Computed values

According to HSE06, N on O's site next to Y on Zr's site in HfZrO4 [Pc] (an ordered alloy, in its lowest form at each charge) (remark: the supercell may bias an open shell's anisotropy; not checked against measurements) has a minimum principal component of the elastic dipole tensor, charge state +1, Fermi level at the valence band maximum (positive for expansion) of 7.9 eV, a middle of the three eigenvalues of the elastic dipole P, charge state q = +1, Fermi level pinned at the VBM, P > 0 for expansion of 15.5 eV and a largest principal value of the elastic dipole tensor in charge state +1 with the Fermi level at the VBM (positive for lattice expansion) of 23.6 eV.
According to LAK on r²SCAN geometries, an H atom (neighbours Zn at 1.68 Å (which has 3 O), Zn at 1.74 Å (4 O), In at 1.95 Å (3 O); nearest O at 2.49 and 2.65 Å) at an O vacancy with two H 4.1 and 4.2 Å away (charge 0; as two H on metals; the missing O was bonded to 4 In; the metals nearest to the vacant site are In at 2.3 Å, In at 2.6 Å, In at 2.6 Å, In at 2.8 Å and Zn at 3.0 Å) in amorphous ternary oxide containing indium and zinc in a mole ratio of 1 to 2 (remark: such values missed their lab check, which had only other elements; a learned potential made the glass) has a nuclear quadrupole coupling constant C_Q of ²H of -0.057 MHz and a quadrupole asymmetry parameter η of 0.22.
According to RPBE, an interstitial C atom paired with a Ti vacancy defect in TiAl3 [I4/mmm, #139] (D022 structure) (remark: not checked against measurements; probably only metastable against splitting into two defects) has a relative formation energy of C (most stable site = 0) under extreme Al-rich conditions, at which a native defect forms at no energy cost of 0.83 eV, a relative formation energy of C (most stable site = 0) under extreme Ti-rich conditions, at which a native defect forms at no energy cost of 2.63 eV and an E_f − E_f,min for C sites at mid-range chemical potentials of 1.73 eV.
According to r²SCAN, an O atom (bonded to 3 In and 1 Zn; 2.62 Å from the defect) at an O vacancy holding two H (charge +2; as one H on metal and a hydroxyl; the missing O was bonded to 4 In; nearest metals In at 1.9 Å, In at 2.0 Å, In at 2.4 Å, In at 2.6 Å and In at 3.3 Å) in amorphous ternary oxide containing indium and zinc in a mole ratio of 2 to 1 (remark: such values missed their lab check; a learned potential made the glass; includes a lasting rearrangement of the glass) has a C_Q(¹⁷O) of 5.02 MHz and a quadrupole asymmetry parameter η of 0.28.
According to RPBE on r²SCAN geometries, La diffusion via vacancies in Mo2C [Pbcn, #60] (on Mo's site, paired with a vacancy of Mo, axes a < c < b) (remark: not checked against measurements) has a solute–vacancy binding energy (positive = attractive) of 2.72 eV.
According to a collision-limit estimate on ωB97M(2)//PBE0-D3(BJ), the gas-phase reaction GaBr3(py) → GaBr3 + pyridine (py: pyridine) (remark: not checked against measurements) has a maximum possible log10 k∞ at 200 °C, k∞ in s⁻¹ of 2.9, a maximum possible log10 k∞ at 300 °C, k∞ in s⁻¹ of 5.6 and a maximum possible log10 k∞ at 400 °C, k∞ in s⁻¹ of 7.5.
According to PBE0-D3(BJ) on r²SCAN+rVV10 geometries, the reaction Si-O + H2 → Si-H + H-O of one molecule with one Si-O bond in Al2SiO5 in non-crystalline form (at one 1.64 Å bond picked as typical, with the attacked Si bonded to 4 O, and the leaving O to 1 Si and 2 Al at angles of 128° and 132° to the bond) (remark: barely checked against measurements; a learned potential made the glass; other bonds change too; probably about 0.2 eV too low, to judge by coupled cluster on molecules; the search is unsure in glasses with a metal) has an energy of the transition state with respect to the separated reactants (free molecule and glass) of 2.71 eV and a barrier height from the molecule's lowest-energy configuration adjacent to the bond of 2.66 eV.
According to PBEsol, Cd-substituted wurtzite ZnO (8.33% cation-site substitution) ((0001) film at +3% biaxial strain, one quasi-random Zn44Cd4O48 cell, uniform polarization reversal through the layered hexagonal structure) (remark: the same calculation in r2SCAN+rVV10 missed its lab check; real films switch at far lower fields) has an intrinsic Ec from the steepest slope of the path (forward) of 15.2 MV/cm and an intrinsic switching field from the maximum slope of the energy path, backward of 15.2 MV/cm.
According to r²SCAN+rVV10, the band of the Hf-O stretch of OH bonded to Hf and Zr (one mode per cell) at the reacting site after the step O-H* + ZrCl4 → O-ZrCl3* + HCl on hydroxylated (-111) surface of monoclinic HfO2 with 2.3 terminal OH/nm² and 2.3 bridging OH/nm² (1.3 nm² cell) (remark: such values missed their lab check in r2SCAN+rVV10; the product may have lower forms; less sure, as it couples to atoms that were held) has a harmonic frequency of 438 cm⁻¹ and a vibrational wavenumber in the harmonic approximation with hydrogen exchanged for deuterium of 426 cm⁻¹.
According to DD-r²SCAN, Al on Ge's site next to N on O's site in α-quartz GeO2 [P3121] (in its lowest form at each charge) (remark: the supercell may bias an open shell's anisotropy; not checked against measurements) has a lowest principal value of the force dipole tensor at defect charge q = 0 (positive when it dilates the crystal) of 0.2 eV, an intermediate eigenvalue of the elastic dipole tensor in charge state 0 (positive for lattice expansion) of 2.0 eV and a largest principal value of the elastic dipole tensor in charge state 0 (positive for lattice expansion) of 4.4 eV.
According to PBEsol ΔSCF on r²SCAN+rVV10 geometries, an In atom (bonded to 3 C, and to O of the surface) of intact adsorbed InMe3 on hydroxylated monoclinic ZrO2(-111), with 4.5 bridging OH per nm² (coverage 0.75 per nm²) (remark: not checked against measurements; a bond of the surface opens) has a binding-energy shift ΔEB of the In 3d5/2 peak from In with 3 C neighbours in trimethylindium vapour of -2.04 eV.
According to PBEsol, ZrSi2 [Cmcm, #63] (C49 structure, axes c < a < b, in shear on (010) along [001], other stresses relaxed) (remark: not checked against measurements) has a critical engineering shear strain at the stress peak of 17.5 %.